First-principles data

1. Sr2PbO4-type dicadmium stannate, +2.4% biaxial strain in the (100) plane, other dimensions held: HSE06 hybrid DFT mean NN distance 2.135 angstrom, minimum distance from Cd to its nearest neighbors 2.255 angstrom, distance from Cd to its farthest first-shell neighbor 2.592 angstrom
2. Ru2YMg2 (I4/mmm, No. 139): HSE06 hybrid DFT volume 20.2 Å^3/atom